{"compound": "PtNi3Co2Fe2", "space_group": "Fmmm", "method": "DFT-PBEsol", "bulk modulus K [GPa]": 231}
{"compound": "Ag4Pd5", "space_group": "I4/mmm", "method": "MACE-MPA-0 (machine-learned potential)", "bulk modulus K [GPa]": 114}
{"compound": "Ag3BaGe", "space_group": "I4mm", "method": "PET-OMAD-S (machine-learned potential)", "bulk modulus K [GPa]": 60}
{"compound": "NbSc2B6", "space_group": "P6/mmm", "method": "PET-OMAD-S (machine-learned potential)", "bulk modulus K [GPa]": 202}
{"compound": "Cu3WTi4", "space_group": "P4/mmm", "method": "MACE-MPA-0 (machine-learned potential)", "bulk modulus K [GPa]": 124}
{"compound": "Sr2H3Br", "space_group": "P-3m1", "method": "SOGGA", "bulk modulus K [GPa]": 39}
{"compound": "B3P2Sb", "space_group": "Imm2", "method": "PET-OMAD-S (machine-learned potential)", "bulk modulus K [GPa]": 137}
{"compound": "GaCuZr", "space_group": "P-6m2", "method": "DFT-PBEsol", "bulk modulus K [GPa]": 135}
{"compound": "SnGeSi2O8", "space_group": "Immm", "method": "PET-OMAD-S (machine-learned potential)", "bulk modulus K [GPa]": 245}
{"compound": "Ba2CaSnTe4", "space_group": "P2/m", "method": "SevenNet-l3i5 (machine-learned potential)", "bulk modulus K [GPa]": 30}
{"compound": "Ga3AlSe6", "space_group": "Cm", "method": "DFT-PBEsol", "bulk modulus K [GPa]": 25}
{"compound": "AgTi3N", "space_group": "P63/mmc", "method": "DFT-PBEsol", "bulk modulus K [GPa]": 148}
{"compound": "SnBaSeO6", "space_group": "P312", "method": "DFT-PBEsol", "bulk modulus K [GPa]": 98}
{"compound": "InAgPt2", "space_group": "P4/mmm", "method": "DFT-HSE06", "bulk modulus K [GPa]": 169}
{"compound": "FrAgO2", "space_group": "Cmcm", "method": "PBEsol+U", "bulk modulus K [GPa]": 28}
{"compound": "Cs2AuBr", "space_group": "Fm-3m", "method": "vdW-DF3-opt2", "bulk modulus K [GPa]": 16}
{"compound": "AlCu4Y", "space_group": "F-43m", "method": "PET-MAD-S 1.6 (machine-learned potential)", "bulk modulus K [GPa]": 103}
{"compound": "NiZr2Sb", "space_group": "Amm2", "method": "DFT-HSE06", "bulk modulus K [GPa]": 135}
{"compound": "GaHfAs", "space_group": "P4/nmm", "method": "PET-OMat-S (machine-learned potential)", "bulk modulus K [GPa]": 94}
{"compound": "CdAuNi2", "space_group": "P4/mmm", "method": "DFT-HSE06", "bulk modulus K [GPa]": 145}
{"compound": "AlGaAs2", "space_group": "P21/m", "method": "PET-OMAD-S (machine-learned potential)", "bulk modulus K [GPa]": 60}
{"compound": "InIrO4", "space_group": "I41md", "method": "DFT-PBEsol", "bulk modulus K [GPa]": 209}
{"compound": "Ni2PtMn", "space_group": "P4/mmm", "method": "DFT-PBEsol", "bulk modulus K [GPa]": 216}
{"compound": "KInO2", "space_group": "Pna21", "method": "MACE-MPA-0+D3(BJ) (machine-learned potential)", "bulk modulus K [GPa]": 39}